Compound	Space group	System	Functional	Remark	Result
indium vacancy with 2 incorporated hydrogen atoms near the interface of amorphous HfO2 on amorphous In3GaZn2O8	-	3.2 angstroms inside the In3GaZn2O8 (amorphous) from interface 1	TASK	one site in one model; shallow levels aren't counted	stable charge state across the a-In3GaZn2O8 band gap -1 e
gaseous Mn2(CO)10	-	name: dimanganese decacarbonyl	binary-encounter-Bethe (BEB) theory on Hartree-Fock orbitals with an ωB97M-V threshold	not checked against measurements; its ionization threshold is unsure; Hartree-Fock's electronic state may differ from DFT's	total ionisation cross section σ_ion for 8 eV electrons 0.00811 Å²; total ionisation cross section σ_ion for 10 eV electrons 0.358 Å²; total ionisation cross section σ_ion for 12 eV electrons 0.785 Å²; total ionisation cross section σ_ion for 15 eV electrons 1.86 Å²; total ionisation cross section σ_ion for 20 eV electrons 5.00 Å²; total ionisation cross section σ_ion for 30 eV electrons 14.3 Å²
amorphous-phase Si4O5N2	-	one HCl molecule, at the saddle point of the bottleneck found in one amorphous cell, encircled by 6 Si, 1 N and 5 O atoms, centered 1.93 Å from the closest unperturbed network atom, H and O making the closest contact at 2.25 Å	r2SCAN+rVV10	a learned potential made the glass; for the intact gas, which may also react with the glass	net charge of the molecule from Bader analysis 0.02 e; bond distance within the molecule 1.280 Å; maximum host-atom displacement 0.67 Å; strain energy E_strain of the host glass 1.05 eV
gas-phase reaction MoF5(NMe2) → MoF5 + NMe2	-	-	a collision-limit estimate on ωB97M-V//PBE0-D3(BJ)	not checked against measurements; unsure, as CCSD(T) disagrees	log10(k∞,max/s⁻¹) at 200 °C 0.2; log10(k∞,max/s⁻¹) at 300 °C 3.7; log10(k∞,max/s⁻¹) at 400 °C 6.1
monoclinic HfO2	-	Ni substituting for Hf, spin state with total moment 2 μB for defect charge +2 and 1 μB for defect charge +1	DD-r2SCAN	the same atoms are lower as another defect; such values missed their lab check	effective vibrational energy ħΩ of the charge +2 state along the +2/+1 configuration coordinate 27 meV; lattice relaxation energy in charge state +1, starting from the relaxed structure of charge state +2 1.12 eV; Huang–Rhys S of the final charge state +1 after a vertical transition at the geometry of charge state +2 31; effective vibrational energy ħΩ of the charge +1 state along the +2/+1 configuration coordinate 30 meV
Ga-doped wurtzite Al0.75Sc0.25N with Ga on 16.7% of cation sites	-	(0001)-oriented film at +1% biaxial strain, single Al28Sc12Ga8N48 special quasirandom structure, lowest unconstrained polarization-switching path found for 48 formula units	HSE06 on r2SCAN+rVV10 geometries	-	theoretical Eg (at the transition state) 4.2 eV
WO3	P21/c	P on O's site, on the 4e site with 2 W neighbours at a mean 1.97 Å	r2SCAN	-	Bader charge of the P atom in charge state +3 1.54 e
amorphous phase of In-Ga-Zn-O with 2:1:1 cation stoichiometry	-	In atom (neighbours O at 2.02, 2.13, 2.16, 2.18 and 2.20 Å; H at 2.09 Å; nearest metal Zn at 2.88 Å; 2.09 Å from the defect) at an O vacancy holding two H (charge +1; as two H on metals; the missing O was bonded to 1 In, 1 Ga and 1 Zn; nearest metals Zn at 1.7 Å, Ga at 2.0 Å, In at 2.3 Å, Ga at 2.8 Å and Zn at 3.6 Å)	LAK on r2SCAN geometries	a learned potential made the glass; the structure isn't a minimum in HSE06; this form is never the stable one in HSE06	s-projected atomic spin population (PAW sphere) -0.002 electrons; spin-up minus spin-down p occupancy of the atom's PAW sphere 0.001 electrons; d contribution to the atomic spin moment inside the PAW sphere 0.007 electrons
M-phase (P21/c) Hf0.5Zr0.5O2 (110) film with 16 layers of metal ions and vacuum on both sides	-	interleaved Hf and Zr atomic planes, adsorbate-free	LDA on r2SCAN+rVV10 geometries	not checked against measurements	surface energy σ (mean of both faces) 1.6 J/m²; energy difference E − Em (m: bulk monoclinic P21/c phase) 245.1 meV per cation; parent-crystal ΔE vs. bulk monoclinic (P21/c) 0.3 meV per cation; absolute electrostatic potential energy difference between the vacuum regions on either side of the slab 0.12 eV
Ag substituting for Co at the Σ11 (113)[1-10] symmetric tilt grain boundary in fluorite CoSi2	-	1.07 solute atoms per nm²	r2SCAN	-	shortest Ag–Si interatomic distance 2.48 Å; shortest Ag–Co interatomic distance 2.71 Å; additional expansion perpendicular to the boundary plane vs. the clean boundary 0.10 Å
ligand substitution [Ru(HO2)2(H2O)4]⁺ + HO2⁻ → [Ru(HO2)3(H2O)3] + H2O in aqueous solution	-	ligand, in any protonation state: peroxide	ωB97M-V/SMD//B3LYP-D4 with 12 explicit outer waters	this method missed its lab check; the method's mean absolute error on like measurements is 1.8 log units	log K for binding at 25 °C 6.2; standard Gibbs energy of reaction (ΔrG°) at 25 °C -35.3 kJ mol⁻¹
isolated system of one neutral rubidium atom and one neutral tellurium atom	-	lowest-lying state found, measured from the free-atom dissociation limit	scalar-relativistic Hartree-Fock	not checked against measurements	interaction energy at a separation of 0.3 Å 11256.7 eV; interaction energy at a separation of 0.35 Å 7721.5 eV; interaction energy at a separation of 0.4 Å 5350.7 eV; interaction energy at a separation of 0.45 Å 3801.2 eV; interaction energy at a separation of 0.5 Å 2795.2 eV; interaction energy at a separation of 0.6 Å 1626.7 eV
β-Si3N4(0001) (NH2: 6.0 nm⁻², NH: 6.0 nm⁻²)	-	band of the antisymmetric N-H stretch of hydrogen-bonded NH2 bonded to Si (the higher in wavenumber of 2 such; one mode per cell) at the reacting site after the step N-MoF5* + NH3 → N-MoF4(NH2)* + HF (earlier: MoF6 binds at N-H and loses F as HF; one surface proton had also moved), slab model with a cell area of 1.5 nm²	rev-vdW-DF2	such values missed their lab check in r2SCAN+rVV10; the product may have lower forms	harmonic wavenumber 3547 cm^-1
single N-for-O substitution in an amorphous oxide with cation composition In:Ga:Zn = 5:1:6	-	site-averaged value	DD-PBE0	a learned potential made the glass; not checked against measurements, and a related check on crystals missed	energy of the oxygen vacancy filling reaction with half a molecule of N2 (defect charge 0 unfilled and -1 filled, Fermi level at the conduction band minimum, negative if favoured) 0.93 eV; energy of the oxygen vacancy filling reaction with half a molecule of N2 (defect charge +2 unfilled and -1 filled, Fermi level at the conduction band minimum, negative if favoured) 0.44 eV
Ga-doped wurtzite AlN with Ga on 50% of cation sites	-	zero stress, single Al24Ga24N48 SQS, monodomain state	r2SCAN	the same calculation in r2SCAN+rVV10 missed its lab check	piezoelectric strain constant d33 3.3 pm/V; piezoelectric strain constant d31 -1.6 pm/V; piezoelectric strain constant d15 -2.9 pm/V; clamped-film piezoelectric coefficient d33,f along c 2.56 pm/V
the bcc Mo(110) / 4 atomic planes of bcc Ta(110) / bcc W(110) junction	-	listed from the bottom up, strained by up to 2.7%, close-packed rows parallel	LAK + Landauer transport	the same calculation in r2SCAN missed its lab check on sharp joins of pure metals; an idealized interface	resistance-area product 1.75 fΩ m²; mean reflection coefficient for electrons arriving from the bottom Mo layer 68.5 %; average electron reflection coefficient, incident from the top W 50.0 %; area-normalized Landauer conductance 0.3392 ×10¹⁵ S/m²
gaseous BH(AsH3)	-	name: (arsine)hydridoboron	PBE0-D3(BJ)//ωB97X-D3(BJ)	not checked against measurements; a ground state's spin is unsure; a species has a lower, rearranged form; the neutral has a lower form	ionization energy without geometry relaxation 7.15 eV; adiabatic ionization energy (rearranged cation) 6.42 eV; electron affinity (vertical) 0.16 eV; electron affinity (adiabatic, anion rearranged) 3.66 eV
gaseous Cr(acac)3	-	from the crystal with space group P21/c, 4 formula units per primitive cell	r2SCAN on an unrelaxed geometry taken from a crystal	-	energy of the S = 1/2 state relative to the S = 3/2 state 107 kJ/mol; energy of the S = 5/2 state relative to the S = 3/2 state 311 kJ/mol
threefold-coordinated Si with two C and one N neighbours and an unpaired dangling bond, near the nitrided SiO2/4H-SiC(11-20) interface	-	0.6 Å into the 4H-SiC from interface 1, total charge 0, reaction: Si-H + HF → Si-F + H2	r2SCAN + transition-state theory with a kT/h prefactor	one path at one site in one model; the products have a lower arrangement; not checked against measurements	log10 k_−1 (k_−1 in s⁻¹, reverse step, ZPE-corrected) at 125 °C -9.6; log10 k_−1 (k_−1 in s⁻¹, reverse step, ZPE-corrected) at 400 °C -0.2
Ti adatom on a free-standing 1H-WS2 monolayer containing a single top-layer S vacancy	-	-	HSE06+rVV10 on r2SCAN+rVV10 geometries	not checked against measurements	permeation barrier through the sheet from the upper side, relative to the adsorption site where the atom lands 5.20 eV; activation energy for passing through the sheet from below, starting from the landing site 2.88 eV
clean Ru(0001)	-	reaction Ru(chd)(CO)3 → C9H7O3Ru* + H* (by C-H scission; Ru(chd)(CO)3 = tricarbonyl(1,3-cyclohexadiene)ruthenium) at a full inhibitor layer of (dimethylamino)trimethylsilane (bound by SiMe3(NMe2) → SiC5H14N* + ½ H2; 1.9 per nm²), 1.57 nm² periodic slab model	r2SCAN+rVV10	not checked against measurements; the inhibitors move aside, over an unknown barrier; the top may be a constrained point on the way into the layer	saddle-point energy relative to the isolated reactants 0.49 eV; transition-state destabilization by the inhibitor (positive if raised), inhibited minus uninhibited surface at their respective best sites 3.48 eV
corundum (Al2O3)	-	Si substituting for O, charge state +4, off-site Si (interstitial–vacancy-like), free-carrier scattering neglected, defect concentration 1×10²⁰ cm⁻³	r2SCAN + T-matrix and Boltzmann transport	this method missed its lab check on dopants that give free carriers	mean phonon-defect scattering rate τ⁻¹ at 2 THz from the mass perturbation VM alone 0.014 ns⁻¹; mean phonon-defect scattering rate τ⁻¹ at 3 THz from the mass perturbation VM alone 0.075 ns⁻¹; mean phonon-defect scattering rate τ⁻¹ at 4 THz from the mass perturbation VM alone 0.26 ns⁻¹; mean phonon-defect scattering rate τ⁻¹ at 6 THz from the mass perturbation VM alone 1.8 ns⁻¹; mean phonon-defect scattering rate τ⁻¹ at 8 THz from the mass perturbation VM alone 6.3 ns⁻¹; mean phonon-defect scattering rate τ⁻¹ at 12 THz from the mass perturbation VM alone 22 ns⁻¹
Sn in place of one Al atom 5.8 Å below the Al-terminated RuAl(100) surface	-	-	RPBE on rescaled rev-vdW-DF2 geometries	the same calculation in rev-vdW-DF2 missed its lab check on pure metals	Sn-for-Al substitution energy vs. α-Sn(s) and Al(s) 1.42 eV
third transition state in the aqueous cleavage of the Si-Si bond of Si(OH)3-SiH3 (a cluster model of silicon) by F⁻	-	no further explicit waters, etchant at 1 mol/L, associative path; at this point: H transfer	B3LYP-D4/C-PCM	-	Si–Si distance to the leaving group 4.077 Å; magnitude of the imaginary vibrational frequency 938 cm^-1